MgCu2-type Al2Sc (at the r2SCAN equilibrium geometry) was studied in PBEsol + Boltzmann transport with a constant mean free path (remark: the same calculation in r2SCAN missed its lab check), where its ordinary weak-field Hall coefficient at 295 K (negative if electron-like) equals 2.93 ×10⁻¹⁰ m³/C. Within r2SCAN + SOC + Boltzmann transport with a constant mean free path, Tl-1212 TlSr2CaCu2O7 (at the r2SCAN equilibrium geometry) (remark: the same calculation in r2SCAN missed its lab check; a component's sign depends on the scattering that is assumed; so anisotropic that a polycrystal's value can lie far from the mean) is found to have an ordinary weak-field Hall coefficient at 295 K (negative if electron-like) (field along a) of -11.8 ×10⁻¹⁰ m³/C, an ordinary weak-field Hall coefficient at 295 K (negative if electron-like) (field along c) of -0.802 ×10⁻¹⁰ m³/C and an ordinary weak-field Hall coefficient at 295 K (negative if electron-like) (averaged over directions) of -8.11 ×10⁻¹⁰ m³/C. Within r2SCAN + Boltzmann transport with a constant mean free path, BaRh2P2 (I4/mmm, no. 139) (at the r2SCAN equilibrium geometry) (remark: this method missed its lab check; a component's sign depends on the scattering that is assumed) is found to have an ordinary weak-field Hall coefficient at 295 K (negative if electron-like) (field along a) of -1.39 ×10⁻¹⁰ m³/C, an ordinary weak-field Hall coefficient at 295 K (negative if electron-like) (field along c) of -0.842 ×10⁻¹⁰ m³/C and an ordinary weak-field Hall coefficient at 295 K (negative if electron-like) (averaged over directions) of -1.21 ×10⁻¹⁰ m³/C. Within HSE06 + Boltzmann transport with a constant mean free path, BaPdSb2 (Cmcm) (r2SCAN structure, axes a < c < b) (remark: the same calculation in r2SCAN missed its lab check; without dispersion, so weakly bound layers or chains may lie too far apart; so anisotropic that a polycrystal's value can lie far from the mean) is found to have an ordinary weak-field Hall coefficient at 295 K (negative if electron-like) (field along a) of -6.50 ×10⁻¹⁰ m³/C, an ordinary weak-field Hall coefficient at 295 K (negative if electron-like) (field along b) of 3.58 ×10⁻¹⁰ m³/C, an ordinary weak-field Hall coefficient at 295 K (negative if electron-like) (field along c) of 26.8 ×10⁻¹⁰ m³/C and an ordinary weak-field Hall coefficient at 295 K (negative if electron-like) (averaged over directions) of 7.96 ×10⁻¹⁰ m³/C. Nb5Ge3B (P6_3/mcm, no. 193) (at the r2SCAN equilibrium geometry) was studied in PBEsol + Boltzmann transport with a constant relaxation time (remark: the same calculation in r2SCAN missed its lab check on Hall coefficients for a constant mean free path; a component's sign depends on the scattering that is assumed), where its ordinary weak-field Hall coefficient at 295 K (negative if electron-like) (field along a) equals -5.33 ×10⁻¹⁰ m³/C, its ordinary weak-field Hall coefficient at 295 K (negative if electron-like) (field along c) equals -0.924 ×10⁻¹⁰ m³/C and its ordinary weak-field Hall coefficient at 295 K (negative if electron-like) (averaged over directions) equals -3.86 ×10⁻¹⁰ m³/C. Within HSE06 + Boltzmann transport with a constant relaxation time, TaFeP (Pnma, no. 62) (relaxed using the r2SCAN functional, b the shortest axis and c the longest) (remark: the same calculation in r2SCAN missed its lab check on Hall coefficients for a constant mean free path) is found to have an ordinary weak-field Hall coefficient at 295 K (negative if electron-like) (field along a) of -8.47 ×10⁻¹⁰ m³/C, an ordinary weak-field Hall coefficient at 295 K (negative if electron-like) (field along b) of 5.38 ×10⁻¹⁰ m³/C, an ordinary weak-field Hall coefficient at 295 K (negative if electron-like) (field along c) of -5.67 ×10⁻¹⁰ m³/C and an ordinary weak-field Hall coefficient at 295 K (negative if electron-like) (averaged over directions) of -2.92 ×10⁻¹⁰ m³/C. LuPd3 (Pm-3m, no. 221) (at the r2SCAN equilibrium geometry) was studied in LAK + Boltzmann transport with a constant relaxation time (remark: the same calculation in r2SCAN missed its lab check on Hall coefficients for a constant mean free path), where its ordinary weak-field Hall coefficient at 295 K (negative if electron-like) equals 1.12 ×10⁻¹⁰ m³/C. Within PBEsol + Boltzmann transport with a constant relaxation time, LuHCl (R-3m) (r2SCAN structure) (remark: the same calculation in r2SCAN missed its lab check on Hall coefficients for a constant mean free path; without dispersion, so weakly bound layers or chains may lie too far apart; a component's sign depends on the scattering that is assumed; so anisotropic that a polycrystal's value can lie far from the mean; numerically unsure, as it hardly conducts in one direction) is found to have an ordinary weak-field Hall coefficient at 295 K (negative if electron-like) (field along a) of -33.9 ×10⁻¹⁰ m³/C, an ordinary weak-field Hall coefficient at 295 K (negative if electron-like) (field along c) of 30.8 ×10⁻¹⁰ m³/C and an ordinary weak-field Hall coefficient at 295 K (negative if electron-like) (averaged over directions) of -12.3 ×10⁻¹⁰ m³/C. Within PBEsol + Boltzmann transport with a constant relaxation time, beta-NbPd3 (Pmmn, no. 59) (structure optimized with r2SCAN, axes chosen so that b > a > c) (remark: the same calculation in r2SCAN missed its lab check on Hall coefficients for a constant mean free path; a component's sign depends on the scattering that is assumed; so anisotropic that a polycrystal's value can lie far from the mean) is found to have an ordinary weak-field Hall coefficient at 295 K (negative if electron-like) (field along a) of 7.37 ×10⁻¹⁰ m³/C, an ordinary weak-field Hall coefficient at 295 K (negative if electron-like) (field along b) of 2.76 ×10⁻¹⁰ m³/C, an ordinary weak-field Hall coefficient at 295 K (negative if electron-like) (field along c) of 5.66 ×10⁻¹⁰ m³/C and an ordinary weak-field Hall coefficient at 295 K (negative if electron-like) (averaged over directions) of 5.26 ×10⁻¹⁰ m³/C. Within r2SCAN + SOC + Boltzmann transport with a constant relaxation time, Zr3Cu2Zn (Fd-3m, no. 227) (at the r2SCAN equilibrium geometry) (remark: the same calculation in r2SCAN missed its lab check on Hall coefficients for a constant mean free path) is found to have an ordinary weak-field Hall coefficient at 295 K (negative if electron-like) of -1.21 ×10⁻¹⁰ m³/C. Within LAK + Boltzmann transport with a constant mean free path, LuOsB2 (Pnma, no. 62) (relaxed using the r2SCAN functional, b the shortest axis and c the longest) (remark: the same calculation in r2SCAN missed its lab check; a component's sign depends on the scattering that is assumed) is found to have an ordinary weak-field Hall coefficient at 295 K (negative if electron-like) (field along a) of -12.8 ×10⁻¹⁰ m³/C, an ordinary weak-field Hall coefficient at 295 K (negative if electron-like) (field along b) of 8.58 ×10⁻¹⁰ m³/C, an ordinary weak-field Hall coefficient at 295 K (negative if electron-like) (field along c) of 1.30 ×10⁻¹⁰ m³/C and an ordinary weak-field Hall coefficient at 295 K (negative if electron-like) (averaged over directions) of -0.962 ×10⁻¹⁰ m³/C. Within PBEsol + Boltzmann transport with a constant mean free path, Ba2NiSi3 (P-62m, no. 189) (at the r2SCAN equilibrium geometry) (remark: the same calculation in r2SCAN missed its lab check; the mean Hall coefficient's sign depends on the scattering that is assumed; so anisotropic that a polycrystal's value can lie far from the mean) is found to have an ordinary weak-field Hall coefficient at 295 K (negative if electron-like) (field along a) of -0.003 ×10⁻¹⁰ m³/C, an ordinary weak-field Hall coefficient at 295 K (negative if electron-like) (field along c) of -7.74 ×10⁻¹⁰ m³/C and an ordinary weak-field Hall coefficient at 295 K (negative if electron-like) (averaged over directions) of -2.58 ×10⁻¹⁰ m³/C. Pt3Ga (P4/mbm) (r2SCAN structure) was studied in r2SCAN + Boltzmann transport with a constant mean free path (remark: this method missed its lab check; the mean Hall coefficient's sign depends on the scattering that is assumed; the bands' parts of the mean Hall coefficient nearly cancel, so unequal scattering could change even its sign), where its ordinary weak-field Hall coefficient at 295 K (negative if electron-like) (field along a) equals -2.33 ×10⁻¹⁰ m³/C, its ordinary weak-field Hall coefficient at 295 K (negative if electron-like) (field along c) equals 0.318 ×10⁻¹⁰ m³/C and its ordinary weak-field Hall coefficient at 295 K (negative if electron-like) (averaged over directions) equals -1.45 ×10⁻¹⁰ m³/C. Within r2SCAN + SOC + Boltzmann transport with a constant relaxation time, CaRu2As2 (I4/mmm, no. 139) (at the r2SCAN equilibrium geometry) (remark: the same calculation in r2SCAN missed its lab check on Hall coefficients for a constant mean free path) is found to have an ordinary weak-field Hall coefficient at 295 K (negative if electron-like) (field along a) of 4.00 ×10⁻¹⁰ m³/C, an ordinary weak-field Hall coefficient at 295 K (negative if electron-like) (field along c) of -1.94 ×10⁻¹⁰ m³/C and an ordinary weak-field Hall coefficient at 295 K (negative if electron-like) (averaged over directions) of 2.02 ×10⁻¹⁰ m³/C. ScAu4 (I4/m) (r2SCAN structure) was studied in HSE06 + Boltzmann transport with a constant mean free path (remark: the same calculation in r2SCAN missed its lab check; a component's sign depends on the scattering that is assumed), where its ordinary weak-field Hall coefficient at 295 K (negative if electron-like) (field along a) equals 3.82 ×10⁻¹⁰ m³/C, its ordinary weak-field Hall coefficient at 295 K (negative if electron-like) (field along c) equals -0.066 ×10⁻¹⁰ m³/C and its ordinary weak-field Hall coefficient at 295 K (negative if electron-like) (averaged over directions) equals 2.52 ×10⁻¹⁰ m³/C. Within r2SCAN + SOC + Boltzmann transport with a constant mean free path, Pt2Si3 (P6_3/mmc, no. 194) (at the r2SCAN equilibrium geometry) (remark: the same calculation in r2SCAN missed its lab check) is found to have an ordinary weak-field Hall coefficient at 295 K (negative if electron-like) (field along a) of 2.56 ×10⁻¹⁰ m³/C, an ordinary weak-field Hall coefficient at 295 K (negative if electron-like) (field along c) of 0.202 ×10⁻¹⁰ m³/C and an ordinary weak-field Hall coefficient at 295 K (negative if electron-like) (averaged over directions) of 1.77 ×10⁻¹⁰ m³/C. Within LAK + Boltzmann transport with a constant relaxation time, MgZn2-type KAu2 (at the r2SCAN equilibrium geometry) (remark: the same calculation in r2SCAN missed its lab check on Hall coefficients for a constant mean free path) is found to have an ordinary weak-field Hall coefficient at 295 K (negative if electron-like) (field along a) of -1.38 ×10⁻¹⁰ m³/C, an ordinary weak-field Hall coefficient at 295 K (negative if electron-like) (field along c) of -2.03 ×10⁻¹⁰ m³/C and an ordinary weak-field Hall coefficient at 295 K (negative if electron-like) (averaged over directions) of -1.59 ×10⁻¹⁰ m³/C. Within PBEsol + Boltzmann transport with a constant relaxation time, CsRh2As2 (I4/mmm) (r2SCAN structure) (remark: the same calculation in r2SCAN missed its lab check on Hall coefficients for a constant mean free path; so anisotropic that a polycrystal's value can lie far from the mean) is found to have an ordinary weak-field Hall coefficient at 295 K (negative if electron-like) (field along a) of -5.07 ×10⁻¹⁰ m³/C, an ordinary weak-field Hall coefficient at 295 K (negative if electron-like) (field along c) of -6.31 ×10⁻¹⁰ m³/C and an ordinary weak-field Hall coefficient at 295 K (negative if electron-like) (averaged over directions) of -5.48 ×10⁻¹⁰ m³/C. Within LAK + Boltzmann transport with a constant relaxation time, Zr2NiAs2 (P63/mmc) (r2SCAN structure) (remark: the same calculation in r2SCAN missed its lab check on Hall coefficients for a constant mean free path) is found to have an ordinary weak-field Hall coefficient at 295 K (negative if electron-like) (field along a) of -37.2 ×10⁻¹⁰ m³/C, an ordinary weak-field Hall coefficient at 295 K (negative if electron-like) (field along c) of -29.0 ×10⁻¹⁰ m³/C and an ordinary weak-field Hall coefficient at 295 K (negative if electron-like) (averaged over directions) of -34.5 ×10⁻¹⁰ m³/C. Within LAK + Boltzmann transport with a constant mean free path, Bi5Cu4S10 (C2/m, no. 12) (r2SCAN-relaxed structure, b < c < a) (remark: the same calculation in r2SCAN missed its lab check; a component's sign depends on the scattering that is assumed; so anisotropic that a polycrystal's value can lie far from the mean) is found to have an ordinary weak-field Hall coefficient at 295 K (negative if electron-like) (averaged over directions) of 17.3 ×10⁻¹⁰ m³/C. Nb2Te3 (C2/m, no. 12) (r2SCAN-relaxed structure, b < c < a) was studied in r2SCAN + Boltzmann transport with a constant relaxation time (remark: this method missed its lab check on Hall coefficients for a constant mean free path; without dispersion, so weakly bound layers or chains may lie too far apart; the mean Hall coefficient's sign depends on the scattering that is assumed; so anisotropic that a polycrystal's value can lie far from the mean), where its ordinary weak-field Hall coefficient at 295 K (negative if electron-like) (averaged over directions) equals -0.939 ×10⁻¹⁰ m³/C. Within LAK + Boltzmann transport with a constant relaxation time, Hf5ZnSb3 (P6_3/mcm, no. 193) (at the r2SCAN equilibrium geometry) (remark: the same calculation in r2SCAN missed its lab check on Hall coefficients for a constant mean free path) is found to have an ordinary weak-field Hall coefficient at 295 K (negative if electron-like) (field along a) of 7.13 ×10⁻¹⁰ m³/C, an ordinary weak-field Hall coefficient at 295 K (negative if electron-like) (field along c) of -15.1 ×10⁻¹⁰ m³/C and an ordinary weak-field Hall coefficient at 295 K (negative if electron-like) (averaged over directions) of -0.286 ×10⁻¹⁰ m³/C. Within PBEsol + Boltzmann transport with a constant mean free path, LiCaSn (P-6m2, no. 187) (at the r2SCAN equilibrium geometry) (remark: the same calculation in r2SCAN missed its lab check) is found to have an ordinary weak-field Hall coefficient at 295 K (negative if electron-like) (field along a) of 15.2 ×10⁻¹⁰ m³/C, an ordinary weak-field Hall coefficient at 295 K (negative if electron-like) (field along c) of 14.9 ×10⁻¹⁰ m³/C and an ordinary weak-field Hall coefficient at 295 K (negative if electron-like) (averaged over directions) of 15.1 ×10⁻¹⁰ m³/C. Within PBEsol + Boltzmann transport with electron-phonon scattering, Pb (Fm-3m) (remark: the same calculation in r2SCAN missed its lab check on Hall coefficients for a constant mean free path) is found to have an ordinary weak-field Hall coefficient at 295 K (negative if electron-like) of 0.564 ×10⁻¹⁰ m³/C and a phonon-limited Hall mobility at 295 K of 5.1 cm²/(V s). Within r2SCAN + Boltzmann transport with a constant relaxation time, HfPdGa (P-62c, no. 190) (at the r2SCAN equilibrium geometry) (remark: this method missed its lab check on Hall coefficients for a constant mean free path; so anisotropic that a polycrystal's value can lie far from the mean) is found to have an ordinary weak-field Hall coefficient at 295 K (negative if electron-like) (field along a) of -13.3 ×10⁻¹⁰ m³/C, an ordinary weak-field Hall coefficient at 295 K (negative if electron-like) (field along c) of -10.2 ×10⁻¹⁰ m³/C and an ordinary weak-field Hall coefficient at 295 K (negative if electron-like) (averaged over directions) of -12.2 ×10⁻¹⁰ m³/C. Y2CuGe6 (Amm2, no. 38) (relaxed using the r2SCAN functional, b the shortest axis and c the longest) was studied in r2SCAN + Boltzmann transport with a constant relaxation time (remark: this method missed its lab check on Hall coefficients for a constant mean free path), where its ordinary weak-field Hall coefficient at 295 K (negative if electron-like) (field along a) equals 2.88 ×10⁻¹⁰ m³/C, its ordinary weak-field Hall coefficient at 295 K (negative if electron-like) (field along b) equals 8.89 ×10⁻¹⁰ m³/C, its ordinary weak-field Hall coefficient at 295 K (negative if electron-like) (field along c) equals 1.83 ×10⁻¹⁰ m³/C and its ordinary weak-field Hall coefficient at 295 K (negative if electron-like) (averaged over directions) equals 4.53 ×10⁻¹⁰ m³/C. Ni5Ga3 (Cmmm) (r2SCAN structure, axes c < a < b) was studied in LAK + Boltzmann transport with a constant relaxation time (remark: the same calculation in r2SCAN missed its lab check on Hall coefficients for a constant mean free path; a component's sign depends on the scattering that is assumed), where its ordinary weak-field Hall coefficient at 295 K (negative if electron-like) (field along a) equals -0.392 ×10⁻¹⁰ m³/C, its ordinary weak-field Hall coefficient at 295 K (negative if electron-like) (field along b) equals -2.54 ×10⁻¹⁰ m³/C, its ordinary weak-field Hall coefficient at 295 K (negative if electron-like) (field along c) equals 1.12 ×10⁻¹⁰ m³/C and its ordinary weak-field Hall coefficient at 295 K (negative if electron-like) (averaged over directions) equals -0.603 ×10⁻¹⁰ m³/C. Within LAK + Boltzmann transport with a constant mean free path, Ni2Ta9S6 (P-62m) (r2SCAN structure) (remark: the same calculation in r2SCAN missed its lab check; so anisotropic that a polycrystal's value can lie far from the mean) is found to have an ordinary weak-field Hall coefficient at 295 K (negative if electron-like) (field along a) of -9.17 ×10⁻¹⁰ m³/C, an ordinary weak-field Hall coefficient at 295 K (negative if electron-like) (field along c) of -9.42 ×10⁻¹⁰ m³/C and an ordinary weak-field Hall coefficient at 295 K (negative if electron-like) (averaged over directions) of -9.26 ×10⁻¹⁰ m³/C. Within PBEsol + Boltzmann transport with a constant mean free path, orthorhombic IrSi (relaxed using the r2SCAN functional, b the shortest axis and c the longest) (remark: the same calculation in r2SCAN missed its lab check; the lattice has imaginary phonons at 295 K in one or more functionals; so anisotropic that a polycrystal's value can lie far from the mean) is found to have an ordinary weak-field Hall coefficient at 295 K (negative if electron-like) (field along a) of 5.75 ×10⁻¹⁰ m³/C, an ordinary weak-field Hall coefficient at 295 K (negative if electron-like) (field along b) of 7.43 ×10⁻¹⁰ m³/C, an ordinary weak-field Hall coefficient at 295 K (negative if electron-like) (field along c) of 3.96 ×10⁻¹⁰ m³/C and an ordinary weak-field Hall coefficient at 295 K (negative if electron-like) (averaged over directions) of 5.71 ×10⁻¹⁰ m³/C. Within PBEsol + Boltzmann transport with a constant relaxation time, half-Heusler MgCuSb (at the r2SCAN equilibrium geometry) (remark: the same calculation in r2SCAN missed its lab check on Hall coefficients for a constant mean free path) is found to have an ordinary weak-field Hall coefficient at 295 K (negative if electron-like) of 5.18 ×10⁻¹⁰ m³/C. B2 MgAu was studied in r2SCAN + Boltzmann transport with electron-phonon scattering (remark: this method missed its lab check on Hall coefficients for a constant mean free path), where its ordinary weak-field Hall coefficient at 295 K (negative if electron-like) equals -0.412 ×10⁻¹⁰ m³/C and its phonon-limited Hall mobility at 295 K equals 7.2 cm²/(V s). LaCu4P3 (P4/nmm) (r2SCAN structure) was studied in r2SCAN + Boltzmann transport with a constant mean free path (remark: this method missed its lab check; a component's sign depends on the scattering that is assumed), where its ordinary weak-field Hall coefficient at 295 K (negative if electron-like) (field along a) equals 15.7 ×10⁻¹⁰ m³/C, its ordinary weak-field Hall coefficient at 295 K (negative if electron-like) (field along c) equals 2.46 ×10⁻¹⁰ m³/C and its ordinary weak-field Hall coefficient at 295 K (negative if electron-like) (averaged over directions) equals 11.3 ×10⁻¹⁰ m³/C.